First-principles data

Compound & Case & Method & Remark & Result \\
\hline
gaseous CH2Ph & name: benzyl radical & ωB97X-D3(BJ) & - & length of the C–H bond 1.094 Å; length of the shortest C-C bond 1.387 Å; greatest internuclear distance between two C atoms bonded to each other 1.426 Å \\
gaseous CH3CF3⁺ & doublet, cation of: 1,1,1-trifluoroethane & ωB97X-D3(BJ) & - & length of the C–H bond 1.089 Å; distance between the C atoms 1.968 Å; length of the C–F bond 1.279 Å \\
gaseous (SiMe2OMe)2O & name: 1,3-dimethoxytetramethyldisiloxane & ωB97X-D3(BJ) & - & length of the C–H bond 1.101 Å; length of the C–O bond 1.416 Å; shortest Si–O bond 1.638 Å; largest bond distance r(Si–O) 1.648 Å; shortest Si–C bond 1.852 Å; largest bond distance r(Si–C) 1.864 Å \\
gaseous C2H3Cl⁺ & doublet, cation of: chloroethylene & ωB97X-D3(BJ) & - & length of the C–H bond 1.086 Å; distance between the C atoms 1.395 Å; length of the C–Cl bond 1.635 Å \\
gaseous Et2S2 & name: diethyl disulfide & ωB97X-D3(BJ) & - & length of the C–H bond 1.101 Å; carbon-carbon bond distance 1.521 Å; length of the C–S bond 1.812 Å; distance between the S atoms 2.028 Å \\
gaseous CF3COMe⁺ & doublet, cation of: 1,1,1-trifluoroacetone & ωB97X-D3(BJ) & - & length of the C–H bond 1.091 Å; length of the shortest C-C bond 1.492 Å; greatest internuclear distance between two C atoms bonded to each other 1.897 Å; length of the C–O bond 1.153 Å; shortest C–F bond 1.284 Å; largest bond distance r(C–F) 1.296 Å \\
a C dangling bond (backed by three Si, a C adatom over a second-layer C) with added H near the interface of SiO2 on the polar faces of 4H-SiC (model 2) & 0.4 Å into the amorphous SiO2 from interface 1, the Si face, (0001), of 4H-SiC against SiO2 & DFT (r2SCAN) & one site in one model; this method missed its lab check & d(C-H), q = 0 1.085 Å; ω$_{e}$ of the C-H stretch, charge state 0 3162 cm^-1; anharmonic C–H stretch-mode frequency at charge state 0 3047 cm^-1; harmonic C–deuterium stretch wavenumber, q = 0 2322 cm^-1; anharmonic ν(C-D), q = 0 2259 cm^-1 \\
gaseous CH3CF2CH3 & name: 2,2-difluoropropane & ωB97X-D3(BJ) & - & length of the C–H bond 1.091 Å; carbon-carbon bond distance 1.510 Å; length of the C–F bond 1.378 Å \\
gaseous CH3OO & name: methylperoxyl radical & ωB97X-D3(BJ) & - & length of the C–H bond 1.090 Å; length of the C–O bond 1.442 Å; distance between the O atoms 1.303 Å \\